Simulation summary

binary-encounter-Bethe (BEB) theory on G0W0 levels//ωB97X-D3(BJ) gives gaseous SiCpH2 (name: (cyclopentadienyl)dihydridosilicon) (remark: not checked against measurements) a total ionisation cross section σ_ion for 8 eV electrons of 0.0188 Å², a total ionisation cross section σ_ion for 10 eV electrons of 0.560 Å², a total ionisation cross section σ_ion for 12 eV electrons of 1.47 Å², a total ionisation cross section σ_ion for 15 eV electrons of 3.53 Å², a total ionisation cross section σ_ion for 20 eV electrons of 7.25 Å² and a total ionisation cross section σ_ion for 30 eV electrons of 12.5 Å².

HSE06 on r2SCAN+rVV10 geometries gives ZrO2 in the tetragonal P42/nmc structure with Ga replacing 6.25% of the cations, charge-balanced by vacancies on 1.56% of the O sites (polar-phase (001) in-plane lattice, ε_∥ = -1%, this phase in its lowest-energy epitaxial orientation, single quasirandom Zr30Ga2O63 supercell) (remark: not checked against measurements) a HOMO offset relative to the polar Pca2_1 film, with levels aligned at the anions of -0.17 eV and an E_CBM − E_CBM(polar Pca21 film), aligned at the anions of 0.14 eV.

LAK on r2SCAN geometries gives an O atom (neighbours Ga at 1.88 Å (which has 5 O), Ga at 1.91 Å (6 O), Ga at 1.93 Å (4 O), Ga at 2.32 Å (5 O); 2.46 Å from the defect) at interstitial H (charge -1; as H on metal; nearest metals Ga at 1.6 Å, Ga at 2.8 Å, Ga at 2.9 Å, Ga at 3.0 Å and Ga at 3.2 Å) in glassy Ga2O3 (remark: such values missed their lab check; a learned potential made the glass; usually not the lowest form at this charge) a ¹⁷O C_Q of 2.02 MHz and an EFG tensor asymmetry of 0.84.

RPBE ΔSCF on r2SCAN+rVV10 geometries gives an O atom (in C6H5CoO; bonded to C, and to Ti of the surface) of the adsorbed product of the step CoCp(CO)2 → Co(C5H5)(CO)* + CO* on clean TiN(100) slab (adsorbate coverage of 0.86 per nm²) (remark: not checked against measurements; the product may have lower forms) a ΔE_B(O 1s) + Φ(adsorbate-free surface), relative to gaseous (C5H5)Co(CO)2, O bonded to C of -4.11 eV.

DFT (PBEsol) gives the band of the bend of OH bonded to Ga (the lower in wavenumber of 2 such; one mode per cell) at the reacting site before the step O-H* + AlMe3 → O-AlMe2* + CH4 on a-InGaZnO4 (6.9 OH/nm²) (slab model with a cell area of 1.2 nm²) (remark: not checked against measurements; one small patch, and a learned potential made the glass) an IR intensity per cell from the dynamic dipole normal to the surface of 26 km/mol.

transition-state theory on r2SCAN+rVV10 with PBEsol's prefactor gives one adsorbed N atom on an Ir(110) substrate (remark: this method missed its lab check on barriers; the program warned about an electronic state; the slab's magnetism may be an artefact) a hopping rate per path in the second easiest direction at 25 °C of 7.6e-09 s⁻¹, a hopping rate per path in the second easiest direction at 100 °C of 0.00013 s⁻¹, a hopping rate per path in the second easiest direction at 250 °C of 9.2 s⁻¹ and a hopping rate per path in the second easiest direction at 400 °C of 4500 s⁻¹.

hybrid DFT (HSE06) predicts that the B interstitial (B_i) in diamond (C) (total spin moment of 0 μB in the -1 charge state and 1 μB in the -2 charge state, with a metastable structure in the -1 charge state) (remark: the same atoms are lower as another defect; such values missed their lab check) has an energy released on relaxing charge state -1 from the equilibrium geometry of charge state -2 to its own of 0.26 eV, a Huang–Rhys S of the final charge state -1 after a vertical transition at the geometry of charge state -2 of 4.5, a ħΩ (charge -1, -1/-2 configuration coordinate) of 57 meV, an energy released on relaxing charge state -2 from the equilibrium geometry of charge state -1 to its own of 0.32 eV, a Huang–Rhys S of the final charge state -2 after a vertical transition at the geometry of charge state -1 of 4.5 and a ħΩ (charge -2, -1/-2 configuration coordinate) of 70 meV.

DD-PBE0 on HSE06 geometries predicts that the Cl-Ca pair (ClO–CaZr) in monoclinic ZrO2 (charge 0, spin 1/2, on the O site with 3 Zr at a mean 2.09 Å, about C1 symmetry, nucleus: Ca with 6 O at 2.17 to 2.44 Å and 1 Cl at 2.59 Å, part of the defect, 2.31 Å from the atom with the most spin) (remark: this charge is never the stable one; the isotropic part lacks core polarization) has an isotropic ⁴³Ca hyperfine coupling a of 2.62 MHz and an anisotropic ⁴³Ca hyperfine constant b (A∥ = a + 2b) of -0.36 MHz.

r2SCAN ΔSCF gives an In atom (with a share of the trapped electrons; neighbours O at 2.13, 2.14, 2.17 and 2.19 Å; nearest metal In at 2.72 Å; 1.77 Å from the defect) at an O vacancy (charge 0; the missing O was bonded to 3 In; nearest metals In at 1.8 Å, In at 2.0 Å, In at 2.5 Å, Zn at 3.4 Å and Ga at 3.5 Å) in amorphous In-Ga-Zn oxide (In:Ga:Zn = 2:3:1) (remark: not checked against measurements; a learned potential made the glass) an In 3d chemical shift in binding energy, referenced to the average of all In sites in the defect-free film of -0.10 eV.

HSE06 ΔSCF on r2SCAN+rVV10 geometries gives a surface Si atom (bonded to 2 Si and Ge, and to O of the adsorbate; 3.4 Å below the adsorbate-free surface's top heavy atom) beside adsorbed atomic O on Si0.5Ge0.5(100)-(2×1), with one Cl on each dimer atom (coverage 0.82 per nm²) (remark: one random arrangement of the alloy; a bond of the surface opens) a Si 2p3/2 BE (vs. E_vac of the adsorbate-free surface, one-point calibration to experiment) of 106.16 eV and a binding energy offset of the silicon 2p3/2 photoemission peak from the substrate's own peak of 0.72 eV.

B3LYP-D4/C-PCM predicts that the aqueous cleavage of the Si-Ge bond of SiH2(OH)-GeH3 (a cluster model of SiGe) by F⁻ with NH4⁺ (3 further explicit waters, etchant at 1 mol/L, its parts already together, associative path) (remark: this method missed its lab check; ωB97M-V's barriers for Ge and SiGe are far above those from measured etch rates) has a G(top) − G(bottom) at 25 °C for the two points that set the ωB97M-V barrier of 49.0 kJ/mol.

r2SCAN+rVV10//rev-vdW-DF2 predicts that the dissociation of adsorbed CH2CHCH into adsorbed CHCHCH and H on Ni/Si-terminated NiSi(010) (b < a < c setting) (remark: the same calculation in rev-vdW-DF2 missed its lab check) has an activation barrier relative to the adsorbed reactant of 1.09 eV.

DD-r2SCAN predicts that the Ta-N pair (TaHf–NO) in ordered Hf0.5Zr0.5O2 (Pc, monoclinic) (ordered alloy, lowest-energy configuration for each charge state) (remark: not checked against measurements) has a trap level E_t − E_v (−/2−) of 5.68 eV, a pressure derivative of the (-1/-2) level position above the valence-band maximum of 24 meV/GPa and a pressure dependence of the (-1/-2) level depth below E_C, d(E_C − E_T)/dP of -10 meV/GPa.

ωB97X-D3(BJ) gives the reactant-side complex on the gas-phase abstraction pathway from Al(CH3)2Cl + Br to Al(CH2)(CH3)Cl + HBr (total electron spin 1/2) a C–H separation for the bond that undergoes scission in the reaction of 1.09 Å, a Mayer bond order of the C–H bond broken in the reaction of 0.94, a Br-H internuclear distance for the bond formed in going from reactants to products of 3.36 Å and a Mayer bond index of the Br-H bond that the reaction creates of 0.00.

RPBE on rescaled r2SCAN geometries gives the Cu_Ru-O_i pair in RuAl (Pm-3m, cubic) (CsCl prototype, 108-site supercell, pair distance 3.72 Å, 1 common host neighbour, O coordinated by 2 Al and 4 Ru) (remark: not checked against measurements; the interaction reaches far, so further shells and periodic images may matter) an E_b (positive if bound) of -0.143 eV.

optB88-vdW//rev-vdW-DF2 gives the reaction CH4* → CH3* + H* on Al-terminated γ-TiAl(110) precovered with 4.4 Al(CH3) per nm² (periodic surface cell of 1.37 square nanometres) (remark: not checked against measurements) a ΔE_rxn (species adsorbed separately) of 0.59 eV.

rev-vdW-DF2 predicts that the band of the rock of CH3 bonded to Si (mixed with the antisymmetric Si-C stretch of CH3 bonded to Si; motion of the slab's own bonds; the 2nd highest in wavenumber of 3 such; 6 modes per cell) at the reacting site after the step O-H* + SiMe3(NMe2) → O-SiMe3* + HNMe2 on trimethylsilylated α-cristobalite SiO2(101) (2.4 OSiMe3/nm², 2.4 OH/nm²) (slab model with a cell area of 1.6 nm²) (remark: not checked against measurements; one of several forms of this termination; the product may have lower forms; less sure, as it couples to atoms that were held) has an IR intensity per cell from the dynamic dipole normal to the surface of 29 km/mol.

r2SCAN-D4//ωB97X-D3(BJ) gives the gas-phase addition of HBr to WO2Cl2 to form WO(OH)BrCl2 (remark: not checked against measurements; part of the path wasn't followed, so the barrier may be higher) an activation enthalpy ΔH‡ at 298 K for the singlet pathway from isolated reactants of 19.9 kJ/mol.

r2SCAN+rVV10 gives Sc+P co-substituted Hf0.5Zr0.5O2 with the tetragonal P42/nmc structure (cation-site fractions: 6.25% Sc, 6.25% P) (zero pressure, one Hf14Zr14Sc2P2O64 SQS) (remark: the tetragonal cell is distorted, and is tetragonal only on average; the cell is held, and may deform if free) an average dynamical charge of Sc, Born (transverse) of 4.01 e, an average dynamical charge of Hf, Born (transverse) of 5.26 e, an average dynamical charge of Zr, Born (transverse) of 5.34 e, an average dynamical charge of P, Born (transverse) of 4.06 e and an average dynamical charge of O, Born (transverse) of -2.57 e.

LAK ΔSCF on r2SCAN geometries predicts that an O atom (bonded to 1 Si at 1.63 Å, 1 Hf at 2.04 Å and 1 Ti at 2.07 Å; bonded to the added Si; 2.0 Å into the monoclinic HfO2(001) from the electrode's outer plane) at Si on Hf's site (2.9 Å into the monoclinic HfO2(001) from the electrode's outer plane) in a stack of monoclinic-phase HfO2(001) capacitor with Ti3AlC(001) electrodes (remark: atoms' shifts narrowly missed their lab check; one small model of the interface; the stack's own moments are left out) has an E_B(O 1s, with defect) − E_B(O 1s, same atom without defect) of 1.11 eV.

LC-ωPBE-D3(BJ)/SMD//B3LYP-D4 gives aqueous Si–Si hydrolysis of the silicon model cluster Si(OH)3–SiH2F (associative route in pure H₂O, 3 explicit waters in addition to the reactants) (remark: this method missed its lab check) a G(reactant complex) − G(separated reactants) at 25 °C of 13.6 kJ/mol, a first transition-state free energy referenced to the reactants at infinite separation (silicon–oxygen bond formation, 25 °C) of 53.9 kJ/mol, a relative Gibbs energy of intermediate 1 (adduct, 25 °C, separated reactants = 0) of 46.4 kJ/mol, a G(TS2) − G(separated reactants) for Si–Si cleavage with H transfer at 25 °C of 112.8 kJ/mol, a Gibbs free energy change at 25 °C from the separated reactants to the second intermediate, with the bond broken and a new group bonded to the central atom of 80.6 kJ/mol and a ΔG‡ of TS3 (step with 3 H transfers) with respect to the separated reactants at 25 °C of 77.2 kJ/mol.

rev-vdW-DF2 predicts that the band of the rock of CH3 bonded to Si (mixed with the antisymmetric Si-C stretch of CH3 bonded to Si; the 2nd highest in wavenumber of 3 such; 2 modes per cell) at the reacting site after the step SiMe3(NMe2) → SiMe3* + NMe2* on clean (111) surface of aluminum (slab model with a cell area of 1.1 nm²) (remark: not checked against measurements; the product may have lower forms) has an IR intensity per cell from the dynamic dipole normal to the surface of 0.2 km/mol.

r2SCAN+rVV10 predicts that rutile TiO2 with 2 La for Ti and 1 O vacancy in 16 formula units (lowest arrangement found, stress-free, space group P1) (remark: not checked against measurements; the rutile cell is partly reconstructed; the rutile cell can't hold a distortion that may lower it; another form of the cell is lower in this method) has a maximum displacement of titanium atoms from their ideal sites of 0.51 Å.

DFT (r2SCAN) gives a vacancy on the Ge sublattice (VGe) in alpha-quartz GeO2 (P3_121, trigonal) (total spin moment of 1 μB in the -1 charge state and 0 μB in the -2 charge state, with a metastable structure in the -1 charge state) (remark: one charge is never the lowest (negative U)) a mass-weighted structural difference ΔQ = (Σ m_i ΔR_i²)^½ between charge states -1 and -2 of 7.41 amu^½ Å and a maximum atomic displacement between charge states -1 and -2 of 1.01 Å.

r2SCAN+rVV10 predicts that the band of the symmetric Mo-C stretch of C bonded to three Mo, O and W (mixed with the symmetric Mo-O stretch of O bonded to C and three Mo; the lower in wavenumber of 2 such; one mode per cell) at the reacting site after the step W(CO)6 → W(CO)5* + CO* on bare Mo(110) (1.1 nm² cell) (remark: the product may have lower forms) has an average length of the bonds undergoing the stretching vibration of 2.326 Å, a longitudinal Cartesian force constant between the bonded atoms of 3.7 eV/Å² and a relative contribution of the named vibration to the band of 30 %.

DFT (r2SCAN) predicts that S at a vacancy trap on the N sublattice of ZrN (Fm-3m, cubic) (S coordinated by 6 Zr) (remark: rough, from a coarse k-mesh) has a defect relaxation volume of 11.2 Å³.

LAK on r2SCAN geometries predicts that an O atom (bonded to 1 Ga and 2 Zn; 2.82 Å from the defect) at interstitial H (charge -1; as H on metal; nearest metals Zn at 1.6 Å, Zn at 2.2 Å, Zn at 2.4 Å, Zn at 2.8 Å and Ga at 2.8 Å) in amorphous Ga-Zn oxide (Ga:Zn = 1:1) (remark: such values missed their lab check; a learned potential made the glass; usually not the lowest form at this charge; includes a lasting rearrangement of the glass) has a ¹⁷O C_Q of 4.27 MHz.

DFT (r2SCAN) gives an In atom (bonded to 6 O; 3.97 Å from the defect) at an O vacancy (charge 0; the missing O was bonded to 1 In and 3 Zn; nearest metals In at 1.5 Å, Zn at 1.9 Å, Zn at 2.2 Å, Zn at 2.9 Å and Zn at 3.3 Å) in amorphous In-Zn oxide (In:Zn = 1:1) (remark: not checked against measurements; a learned potential made the glass; with the core hole its sign may differ) an In 1s XPS binding energy shift (initial-state approximation) referenced to the mean of all In sites in the defect-free film of -0.39 eV and an initial-state chemical shift of the In 1s XPS binding energy from the same atom's defect-free value of -0.01 eV.

DFT (r2SCAN) predicts that cleavage along the (110) plane of RhSi (P2_13, cubic) (B20 type, cut across a 0.44 Å interlayer gap, Si-terminated on both halves) (remark: not checked against measurements) has a Griffith work of fracture after relaxation in a 1×1 in-plane cell (both fracture surfaces together) of 3.27 J/m2, an unrelaxed work of separation (both surfaces combined) of 3.65 J/m2, a theoretical cohesive strength for rigid-block separation of 30.0 GPa, a separation δ at maximum traction of 0.5 Å and an unrelaxed work of separation per bond broken of 0.32 eV.

r2SCAN+rVV10//rev-vdW-DF2 gives HCHO(a) → HCO(a) + H(a) on the Rh(100) facet (remark: the same calculation in rev-vdW-DF2 missed its lab check) an activation barrier relative to the adsorbed reactant of 0.08 eV and a saddle-point energy with respect to the gaseous reactant of -1.77 eV.

DFT (r2SCAN) predicts that an In atom (bonded to 6 O; to 5 O without the defect; 2.85 Å from the defect) at an O vacancy (charge +2; the missing O was bonded to 3 In and 1 Ga; nearest metals In at 2.3 Å, In at 2.3 Å, Ga at 2.5 Å, In at 2.9 Å and Ga at 3.6 Å) in a-In-Ga-O (cation ratio In:Ga = 1:2) (remark: such values missed their lab check, which had only other elements; a learned potential made the glass; includes a lasting rearrangement of the glass) has a ¹¹⁵In C_Q of 226 MHz and an EFG tensor asymmetry of 0.41.

transition-state theory with Eckart tunneling on PW6B95-D3(BJ)//ωB97X-D3(BJ) gives the abstraction reaction SiH2I2 + GeH3 → SiH2I + GeH3I in the gas phase a log10(k_∞/cm³ molecule⁻¹ s⁻¹) at 100 °C of -14.6, a log10(k_∞/cm³ molecule⁻¹ s⁻¹) at 200 °C of -14.2, a log10(k_∞/cm³ molecule⁻¹ s⁻¹) at 300 °C of -14.0 and a log10(k_∞/cm³ molecule⁻¹ s⁻¹) at 400 °C of -13.8.